First-principles data

delafossite CrPdO₂
functional: rev-vdW-DF2
elastic constant C33: 512 GPa
elastic constant C44: 48.4 GPa
elastic constant C66: 59.3 GPa

Ti2CS (space group P63/mmc)
functional: r2SCAN0
elastic constant C33: 410 GPa
elastic constant C44: 175 GPa
elastic constant C66: 114 GPa